* reaction Ru(Me-amd)(CO)* → Ru(Me-amd)* + CO* on Ru(0001), Me-amd: N,N'-dimethylacetamidinate: rev-vdW-DF2 (remark: close to its periodic image, so may depend on the cell's size) ruthenium-carbon distance in the activated complex (bond being broken) 3.79 Å, imaginary frequency of the transition state (magnitude, rigid slab) 110 cm-1, net QTAIM charge on the adsorbate in the transition state -0.61 e, ZPE correction to the forward barrier -0.01 eV